{"formula": "ErFe2Si2", "sg": "I4/mmm, #139", "case": "(001) plane strained biaxially by -1%", "xc": "HSE", "near-EF spin polarization [%]": 6.62, "maximum spin magnetic moment on a single atom [μB]": 2.989}